With PW91, we obtain for Pb2SiGeO8 [Pm] (remark: doubtful: it includes the strain energy of another functional's geometry) a ΔE_mix vs. Pmn21 PbSiO4 and Pmn21 PbGeO4 of 2.375 meV per atom.